DFT results

With phonons alone in PBEsol, at 300 K, we obtain for Ti2Th3N6 (I4/mmm) an electron mean free path at 300 K of 3.4 nm.
With r²SCAN, we obtain for brannerite-type CdV2O6 (C2/m) a volumetric mass density of 4.81 g/cm³, an E_compound − E_competing phases of -12 meV/atom and a crystal binding energy relative to isolated atoms of 5.35 eV atom⁻¹. When it is measured, the density is 4280 kg/m³, or 4.28 g/cm³.
Calculations on NbSeS (Cm) (wavelength: 550, thickness: 200) with r2SCAN, for the best-conducting or the mean polarisation (remark: above a zero of ε1 at 2.58 eV that is too damped to count) yield a lowest plasmon excitation energy (polarization-averaged or polarized along the best-conducting direction) of 21.04 eV.
Calculations on PtCo2SrO6 (C2/m) (temperature: 300) with Boltzmann equation in r2SCAN yield an isotropic average of the lattice thermal conductivity tensor at 300 K (Boltzmann transport, r2SCAN meta-GGA) of 18.09 W/m-K.
Calculations on huntite-type LuAl3B4O12 (temperature: 300) with r²SCAN yield a r2SCAN Boltzmann-transport lattice thermal conductivity κl along the best-conducting direction at 300 K of 10.15 W/m-K, a directionally averaged lattice thermal conductivity κl at 300 K for a monoisotopic composition (Peierls–Boltzmann equation, r2SCAN) of 9.77 W/m-K, a 4ph scattering rate Γ_4ph normalised by the total rate for heat-carrying modes at 300 K (BTE with r2SCAN force constants) of 6 %, a r2SCAN BTE mean free path Λ50 at 50% thermal conductivity accumulation at 300 K of 19.4 nm, a κ_lat along the a axis at 300 K from the phonon Boltzmann equation in r2SCAN of 9.50 W/m-K and a component of the lattice thermal conductivity tensor along b at 300 K (DFT-r2SCAN, BTE) of 9.50 W/m-K.
With r²SCAN, we obtain for LiBr2 (I4/mmm) an electronic part of the relative permittivity at the r²SCAN level of 3.25.
With r2SCAN+rVV10, we obtain for Tl3AsTe3 (P1) a ΔEf of -0.2 eV atom⁻¹.
With r2SCAN+rVV10, we obtain for Be4PdMg (F-43m) a maximum plasma frequency over all directions of 2.02 eV.
Calculations on BiAgSeCl2 (Cmcm) with r2SCAN+rVV10 yield a volume per atom of 25 Å³/atom.
Calculations on antimony(III) oxychloride (P21/c) with r²SCAN yield an electronic part of the relative permittivity at the r²SCAN level of 4.34.
Calculations on CsLi2BaCl5 (P4/mmm) with r2SCAN+rVV10 yield a volume per atom of 26 Å³/atom.
Calculations on MgRb2H2F2 (I4/mmm) with DD-r2SCANH with spin-orbit coupling yield a calculated E_gap of 6.5 eV.